DFT results

[r²SCAN] CeEuAl₂O₆ in Imm2: electrons per atom (filled shells, Eu 4f) = 6.4, band centre from the Fermi level (filled shells, Eu 4f) = -0.87 eV, electrons per atom (filled shells, Al 3p) = 0.6, band centre from the Fermi level (filled shells, Al 3p) = -5.77 eV, electrons per atom (filled shells, O 2p) = 5.0, band centre from the Fermi level (filled shells, O 2p) = -4.07 eV
[r²SCAN] Ca5Mg2Ga in Pbam: quadrupole coupling size (Ga) = 18.3 MHz, highest NQR line (Ga) = 9.14 MHz